DFT-HSE06 run on In0.375Ga0.625Se (space group P63/mmc), random alloy finished: calculated band gap = 1.6 eV
DFT-r2SCAN run on monoclinic calcium yttrium titanium oxide (Ca₃YTi₄O₁₂) (space group Pm, #6) finished: calculated band gap = 0.0 eV
DFT-HSE06 run on Pb₀.₁₂₅Ge₀.₈₇₅Se (space group Pnma, #62), disordered solid solution finished: calculated band gap = 1.4 eV
r2SCAN+rVV10 run on 1T-titanium disulphide (space group P3̄m1, #164) finished: calculated band gap = 0.1 eV [measured: band gap = 0.2 eV (approximate, degenerate semiconductor)]